First-principles data

1. Hg1 Ru2 Si1 in No. 123: DFT (PBE) bulk modulus 191 GPa
2. C1 N1 Nb4 S2 in No. 164: DFT (PBE) bulk modulus 192 GPa
3. Bi1 Sb1 Se1 Te2 in No. 10: PBE+D3(BJ) bulk modulus 39 GPa
4. CdHgZn2S4 in P3m1: PET-OMAD-S (machine-learned potential) bulk modulus 65 GPa
5. As1 Ga2 In1 P2 in No. 44: DFT (PBEsol) bulk modulus 73 GPa
6. Ta3NbV2N6 in P-6: PET-OMat-S (machine-learned potential) bulk modulus 294 GPa
7. BiSbI6 in P312: PBE+D3(BJ) bulk modulus 11 GPa
8. Al2 As1 Ga3 Sb4 in No. 44: DFT (PBEsol) bulk modulus 56 GPa
9. Al2 As1 Ga1 Sb2 in No. 44: DFT (PBEsol) bulk modulus 58 GPa
10. TiSnS2Se2 in Pm: PBE+D3(BJ) bulk modulus 33 GPa
11. ZrGeO4 in Cmmm: rigid-ion Morse (force field) bulk modulus 275 GPa [expt.: ZrGeO4 (I41/a): bulk modulus = 238 GPa]
12. Al1 In1 P1 Sb1 in No. 6: DFT (PBE) bulk modulus 53 GPa
13. FeMoAs2 in Pmn21: PET-OMat-S (machine-learned potential) bulk modulus 135 GPa
14. Al4 Mg1 O8 Zn1 in No. 216: DFT (PBEsol) bulk modulus 197 GPa
15. PtPdCu2 in C2/m: DFT (PBE) bulk modulus 173 GPa
16. Ca4 La1 Sr3 in No. 229: DFT (PBE) bulk modulus 19 GPa
17. Al1 As8 Ga6 In1 in No. 121: PET-MAD-S 1.6 (machine-learned potential) bulk modulus 62 GPa
18. Ca1 O14 Sn3 Ta4 in No. 166: SevenNet-0 (machine-learned potential) bulk modulus 145 GPa
19. In1 O3 V1 in No. 155: DFT (PBE) bulk modulus 177 GPa
20. B3 Ga1 P4 in No. 215: DFT (PBEsol) bulk modulus 139 GPa
21. As1 Ga4 Sb3 in No. 215: DFT (PBE) bulk modulus 48 GPa
22. Ba1 Nb1 O6 Sb1 in No. 149: DFT (r2SCAN) bulk modulus 92 GPa
23. La1 Na1 O1 Se1 in No. 160: DFT (PBE) (remark: doubtful: the cell is unstable against strain in DFT) bulk modulus 40 GPa
24. InGaNAs in R3m: PET-OMat-S (machine-learned potential) bulk modulus 66 GPa
25. Cs2Ge2I3Br3 in Cm: PET-OMat-S+D3(BJ) (machine-learned potential) bulk modulus 14 GPa
26. Hf1 O4 Sn1 in No. 12: SevenNet-l3i5 (machine-learned potential) bulk modulus 164 GPa
27. Ag3 Li1 Mg2 in No. 164: DFT (PBE) bulk modulus 56 GPa
28. Se1 Te5 Zn6 in No. 156: MACE-MPA-0+D3(BJ) (machine-learned potential) bulk modulus 51 GPa
29. Ge1 Mg2 N4 Sn1 in No. 7: PET-MAD-S 1.6 (machine-learned potential) bulk modulus 138 GPa
30. As2 In4 P1 Sb1 in No. 111: DFT (PBE) bulk modulus 48 GPa
31. Hf2TiC3 in P-3m1: DFT (PBEsol) bulk modulus 248 GPa
32. Cl2 Cs1 Li1 in No. 129: DFT (r2SCAN) bulk modulus 21 GPa